First-principles data

[GGA-PBEsol] ErScRu₂ (space group No. 123): mass density = 10.11 g/cm3, density of states at the Fermi level = 0.93 per eV per atom
[PBEsol] HfO2: monoclinic HfO2 with 2 O added, in charge state −2, structure 3bbe27: E_rel (start = 0) = -0.27 eV